Calculated properties

An In atom (bonded to 6 O; to 5 O without the defect; 2.75 Å from the defect) at interstitial H (charge -1; as a hydroxyl; nearest metals In at 2.5 Å, In at 2.7 Å, In at 2.7 Å, In at 2.7 Å and In at 2.8 Å) in amorphous In-Ga oxide (In:Ga = 2:1) was studied in r²SCAN (remark: not checked against measurements; a learned potential made the glass; metals trap two of the electrons, and in HSE06 such forms are almost never as stable as charge +1; includes a lasting rearrangement of the glass; without the cell's charged background, about 0.2 eV higher per unit of positive charge; with the core hole its sign may differ), where its initial-state contribution to the In 1s binding energy shift from the average over In atoms in the defect-free film equals -0.09 eV and its ΔEB(In 1s, initial state) with respect to the same site in the defect-free cell equals 0.04 eV.